HSE06 + one-dimensional multiphonon theory predicts that a complex of an O monovacancy and Sn replacing Ga in InGaZnO4 (indium gallium zinc oxide) in P2/m (cation-ordered structure, O site coordinated by 2 Ga + 2 Zn (mean distance 1.99 Å), total magnetic moment 1 μB for q = +2 and 0 μB for q = +1) (remark: one charge is never the lowest (negative U); the pair isn't bound at some charges; other routes probably dominate; such values missed their lab check badly, and real capture can be far faster) has a direct multiphonon capture cross-section at 150 K (hole capture at charge +1) of 8.9e-21 cm², a direct multiphonon capture cross-section at 450 K (hole capture at charge +1) of 1.8e-19 cm², a direct multiphonon capture coefficient at 300 K (hole capture at charge +1) of 6e-13 cm³/s and an activation energy of the capture cross-section near 300 K (hole capture at charge +1) of 0.06 eV.
HSE06 + one-dimensional multiphonon theory gives a Ga monovacancy in wurtzite gallium mononitride in P63mc (net magnetization 3 μB (q = 0), 2 μB (q = -1)) (remark: the spin is unsure; the carrier changes its orbital on the way; from an extrapolated curve; other routes probably dominate; such values missed their lab check badly, and real capture can be far faster) a direct multiphonon capture cross-section at 150 K (hole capture at charge -1) of 4e-19 cm², a direct multiphonon capture cross-section at 450 K (hole capture at charge -1) of 1.9e-18 cm², a direct multiphonon capture coefficient at 300 K (hole capture at charge -1) of 7.1e-12 cm³/s and an activation energy of the capture cross-section near 300 K (hole capture at charge -1) of 0.05 eV.
HSE06 + one-dimensional multiphonon theory gives a complex of the O interstitial and the C interstitial in c-elemental silicon (net magnetization 1 μB (q = +1), 0 μB (q = 0)) (remark: other routes probably dominate; such values missed their lab check badly, and real capture can be far faster) a direct multiphonon capture cross-section at 150 K (hole capture at charge 0) of 4.4e-17 cm², a direct multiphonon capture cross-section at 450 K (hole capture at charge 0) of 1.6e-16 cm², a direct multiphonon capture coefficient at 300 K (hole capture at charge 0) of 1.3e-09 cm³/s and an activation energy of the capture cross-section near 300 K (hole capture at charge 0) of 0.04 eV.